Simulation summary

formula; symmetry; system; theory; remark; result; measured
α-quartz SiO₂; -; (10-10) facet, terminated by Si over O, from the bulk band edges; HSE06; -; electron affinity 3.26 eV; SiO2 (amorphous): electron affinity = 0.9 eV (298 K)
zincblende GaP; -; vacancy on the P sublattice; HSE06; further charges may be stable; emission width at 300 K (hole capture at charge 0) 0.36 eV; -
Mg₂Ir₅GeB₂; P4/mbm, tetragonal; neutral vacancy on the Mg sublattice, Mg-rich; r2SCAN; -; "unrelaxed formation energy 2.73 eV; change of net moment 0.0 μB"; -
Ba₂NH; R-3m, rhombohedral; C on the N site; r²SCAN with HSE06 band edges; further charges may be stable; "transition level above valence band (+2/+1) 1.47 eV; transition level below conduction band (+2/+1) 0.51 eV; transition level above valence band (+1/0) 1.57 eV; transition level below conduction band (+1/0) 0.41 eV"; -
intermetallic ScMn₂; Cmcm, orthorhombic; (010) facet, terminated by Mn over 2 Sc; r2SCAN; -; outer atoms move out from slab middle (Mn) -0.01 Å; -
lanthanum copper antimonide La₃Cu₃Sb₄; I-43d, cubic; Cr on the Cu site, in the growth that favours it most; r²SCAN with HSE06 band edges; -; "formation energy with Fermi level at valence band top (charge 0) 0.92 eV; formation energy with Fermi level at valence band top (charge -1) 1.83 eV"; -
α-KMo₂O₂(PO₄)(P₂O₇); -; (11-1) facet, terminated by half a layer of K over O, from the bulk band edges; r²SCAN+U; -; electron affinity 3.06 eV; -
orthorhombic Sc₂W₃O₁₂; -; (010) facet, terminated by 4 O over W and 2 W, from the bulk band edges; HSE06; -; electron affinity 5.20 eV; -
intermetallic V₂MoFe; Fm-3m, cubic; (111) facet, terminated by half a layer of Fe over V; r2SCAN; -; outer atoms move out from slab middle (Fe) -0.26 Å; -
barium niobium oxide BaNb₂O₆; Pmma, orthorhombic; (100) facet, terminated by half a layer of BaO over O; r2SCAN; -; "outer atoms move out from slab middle (Ba) -0.54 Å; outer atoms move out from slab middle (O) 0.24 Å"; -
SbAsO₄; P2₁/m, monoclinic; (001) facet, terminated by Sb over 2 O, from the bulk band edges; HSE06; -; ionization energy 6.97 eV; -
magnesium phosphide MgP₄; P2₁/c, monoclinic; interstitial H; HSE06; further charges may be stable; "transition level above valence band (+1/-1) 1.14 eV; transition level below conduction band (+1/-1) 0.07 eV"; -
β-CaB₄O₇; -; Ge on the B site, site 4b at 0.12 0.67 0.49; r²SCAN with HSE06 band edges; -; "transition level above valence band (+1/-1) 4.79 eV; transition level below conduction band (+1/-1) 3.80 eV; transition level above valence band (-1/-3) 7.08 eV; transition level below conduction band (-1/-3) 1.51 eV"; -
(Ag₀.₈₇₅Cu₀.₁₂₅)₂CdSiS₄; Pmn2₁, orthorhombic; random solid solution; r2SCAN; -; volume 21.8 Å³/atom; -
intermetallic Tm₃Os; Pnma, orthorhombic; (001) facet, terminated by 2 Tm over Tm; r2SCAN; -; surface energy 1.40 J/m2; -
Ti₃SiO; Cmcm, orthorhombic; (010) facet, terminated by half a layer of O over Ti; r2SCAN; -; work function 3.76 eV; -
cadmium beryllium telluride CdBeTe₂; I-42d, tetragonal; (102) facet, terminated by Te over Cd₂Be₂Te₂, from the bulk band edges; r²SCAN+rVV10; -; electron affinity 3.21 eV; -
ordered Cd₀.₅Zn₀.₅Se; Cm, monoclinic; (30-1) facet, terminated by Se over Cd₂Zn₂Se₃, from the bulk band edges; r²SCAN+rVV10; -; electron affinity 4.58 eV; -
CaMg3GeN4; Cm; Al on Mg's site, site 2a at 0.79 0 0.15; DD-RSH-CAM; -; "transition level above valence band (+1/0) 2.88 eV; transition level below conduction band (+1/0) 0.02 eV"; -
sinoite (Si₂N₂O); -; vacancy-C pair (V_N–C_N); PBE0; "C_N–v_N can rearrange into a lower defect; v_N(+3) can rearrange into a lower defect; v_N can rearrange into a lower defect"; binding energy (positive if they attract) (C_N(0) + v_N(+3) → C_N–v_N(+3)) 0.24 eV; -
intermetallic La₃Cu₃Bi₄; I-43d, cubic; vanadium on the Cu site, in the growth that favours it most; r²SCAN+rVV10 with HSE06 band edges; further charges may be stable; "formation energy with Fermi level at valence band top (charge 0) 1.67 eV; formation energy with Fermi level at valence band top (charge -1) 1.84 eV; formation energy with Fermi level at valence band top (charge -2) 2.87 eV"; -
Ba3Ga3N5; C2/c; (001) surface, ending in half a plane of Ba over N, from the bulk band edges; HSE06; The ionisation energy lies outside the usual range, so it may be wrong; electron affinity -0.62 eV; -
bismuth indium gallium sulfide BiIn₂GaS₆; P2₁/m, monoclinic; interstitial H; r²SCAN+rVV10 with HSE06 band edges; -; "transition level above valence band (+1/-1) 1.87 eV; transition level below conduction band (+1/-1) 0.84 eV"; -
AgIn2AsS2; I-4m2; S on As's site, in the growth that favours it most; r²SCAN+rVV10 with HSE06 band edges; -; "formation energy with Fermi level at valence band top (charge +1) -0.44 eV; formation energy with Fermi level at valence band top (charge 0) 0.34 eV"; -